An O atom (bonded to 3 Ga at 1.82 to 2.03 Å) in amorphous Ga2O3 (defect-free, quenched sample 8) was studied in DFT (r2SCAN) (remark: such values missed their lab check; a learned potential made the glass), where its quadrupole coupling C_Q of ¹⁷O equals 4.90 MHz and its field-gradient asymmetry η equals 0.61.
Within r2SCAN ΔSCF on r2SCAN+rVV10 geometries, a C atom (bonded to 2 H and 2 C) of intact adsorbed EtCOOH on fluorinated monoclinic HfO2(-111), with 18.3 F per nm² (coverage 0.76 per nm²) (remark: not checked against measurements; the surface is metastable, as it has a lower form; a bond of the surface opens) is found to have a core-level C 1s binding-energy shift (relative to C bonded to 2 H and 2 C in gaseous EtCOOH) of 0.26 eV, an initial-state part of the C 1s shift (relative to C bonded to 2 H and 2 C in gaseous EtCOOH) of 1.24 eV and a final-state (screening) part of the C 1s shift (relative to C bonded to 2 H and 2 C in gaseous EtCOOH) of -0.98 eV.
A surface Al atom (bonded to 7 Al, and to 2 O of the adsorbate; 0.2 Å above the adsorbate-free surface's top heavy atom) beside reacted RuO4 (split into O3Ru (on Al) and O (on Al)) on uncovered (111) face of aluminum (surface coverage 0.91 nm⁻²) was studied in r2SCAN ΔSCF on r2SCAN+rVV10 geometries (remark: its lab check passed, but had no case like this; other products may be lower), where its core-level Al 2p3/2 binding energy (from the Fermi level, calibrated to one measured line) equals 73.50 eV, its core-level Al 2p3/2 binding-energy shift (relative to the substrate's own line) equals 0.85 eV, its initial-state part of the Al 2p3/2 shift (relative to the substrate's own line) equals 0.45 eV and its final-state (screening) part of the Al 2p3/2 shift (relative to the substrate's own line) equals 0.40 eV.
Within PBEsol ΔSCF on r2SCAN+rVV10 geometries, a Hf atom (bonded to 4 Cl, and to 2 O of the surface) of intact adsorbed HfCl4 on amorphous SiO₂ (OSiMe3: 2.1 nm⁻², OH: 2.1 nm⁻²) (surface coverage 0.69 nm⁻²) (remark: not checked against measurements; one small patch, and a learned potential made the glass; the surface is metastable, as it has a lower form; less sure for a transition metal in a compound) is found to have a core-level Hf 4f7/2 binding-energy shift (relative to Hf bonded to 4 Cl in gaseous HfCl4) of -2.19 eV.
Within rev-vdW-DF2//r2SCAN+rVV10, the reaction C(CH3)3* → H* + CH2C(CH3)2(g) (β-hydride elimination; the group's β H atom goes to a surface Ga atom that is two bonds from its site) at the two atoms of one dimer (Ga-C(CH3)3 and bare As) on otherwise clean GaAs(001)-c(4×4)α (the dimer is the middle one of its block, 1.28 nm² cell) (remark: not checked against measurements) is found to have an activation barrier of 1.72 eV and a reverse barrier (from the adsorbed products) of 0.98 eV.
A C atom (bonded to 2 H, O and C; one of 3 alike) of intact adsorbed (3-aminopropyl)triethoxysilane on Ru(0001), with a quarter layer of O in hcp hollows (2×2) (coverage 0.57 per nm²) was studied in r2SCAN ΔSCF on r2SCAN+rVV10 geometries (remark: not checked against measurements; the hole is probably overscreened in this small cell), where its core-level C 1s binding-energy shift (relative to C bonded to 2 H, O and C in gaseous APTES, after adding the adsorbate-free surface's work function) equals 0.57 eV and its final-state (screening) part of the C 1s shift (relative to C bonded to 2 H, O and C in gaseous APTES, after adding the adsorbate-free surface's work function) equals -1.19 eV.
N in a subsurface interstice of the Mo/Si-terminated tetragonal MoSi₂(110) slab (1.9 N nm⁻², minimum-energy subsurface site no deeper than 2.15 Å) was studied in rev-vdW-DF2 (remark: a host atom moved far off its site), where its height of N above the clean surface's top atoms equals -0.34 Å, its distance from N to the nearest Si equals 1.77 Å, its distance from N to the nearest Mo equals 2.20 Å and its Bader charge of N equals -1.51 e.
An O atom (bonded to 3 Ta of the surface; one of 2 alike) of reacted O2 (split into 2 × O (on Ta)) on uncovered (110) face of tantalum (surface coverage 0.81 nm⁻²) was studied in r2SCAN ΔSCF on r2SCAN+rVV10 geometries (remark: not checked against measurements; other products may be lower), where its core-level O 1s binding-energy shift (relative to O bonded to 2 H in gaseous H2O, after adding the adsorbate-free surface's work function) equals -4.42 eV, its initial-state part of the O 1s shift (relative to O bonded to 2 H in gaseous H2O, after adding the adsorbate-free surface's work function) equals 1.34 eV and its final-state (screening) part of the O 1s shift (relative to O bonded to 2 H in gaseous H2O, after adding the adsorbate-free surface's work function) equals -5.76 eV.
gaseous IrMeF2 (name: difluoro(methyl)iridium) was studied in G0W0@ωB97X-D3(BJ)//ωB97X-D3(BJ) (remark: not checked against measurements), where its binding energy of occupied level 7 (counted from the highest, with levels of like energy grouped) equals 12.9 eV, its binding energy of occupied level 8 (counted from the highest, with levels of like energy grouped) equals 13.3 eV, its binding energy of occupied level 9 (counted from the highest, with levels of like energy grouped) equals 14.3 eV, its binding energy of occupied level 10 (counted from the highest, with levels of like energy grouped) equals 14.4 eV, its binding energy of occupied level 11 (counted from the highest, with levels of like energy grouped) equals 14.7 eV and its binding energy of occupied level 12 (counted from the highest, with levels of like energy grouped) equals 15.1 eV.
Within binary-encounter-Bethe (BEB) theory on G0W0 levels//ωB97X-D3(BJ), gaseous SiH2 (name: silylene) (remark: not checked against measurements) is found to have a total electron-impact ionization cross section at 10 eV of 0.115 Å², a total electron-impact ionization cross section at 12 eV of 0.606 Å², a total electron-impact ionization cross section at 15 eV of 1.55 Å², a total electron-impact ionization cross section at 20 eV of 2.86 Å², a total electron-impact ionization cross section at 30 eV of 4.34 Å² and a total electron-impact ionization cross section at 50 eV of 5.01 Å².
Si on In's site next to interstitial O in bixbyite In2O3 (space group Ia-3) (charge +1, C1 symmetry, local vibrational mode: the highest of 5 found about its light atoms, mainly a stretch of O-O) was studied in DFT (r2SCAN) (remark: its lab check passed, but had no case like this), where its isotope shift of the harmonic wavenumber (³⁰Si in place of ²⁸Si at the defect's Si) equals -1.7 cm-1, its isotope shift of the harmonic wavenumber (¹⁸O in place of ¹⁶O at the defect's O) equals -30.7 cm-1 and its isotope shift of the harmonic wavenumber (¹⁸O in place of ¹⁶O at an O 1.47 Å from the defect's O) equals -17.2 cm-1.
A Cl atom (bonded to Mo, and to Si of the surface) of intact adsorbed MoOCl4 on Si(100)-(2×1), with one H on each dimer atom (coverage 0.85 per nm²) was studied in HSE06 ΔSCF on r2SCAN+rVV10 geometries (remark: its lab check passed, but had no case like this; partly dissociated, with a bond stretched by over 18%; at best metastable, as a reacted form is lower; a bond of the surface opens), where its core-level Cl 2p3/2 binding energy (from the vacuum level of the adsorbate-free surface, calibrated to one measured line) equals 204.25 eV.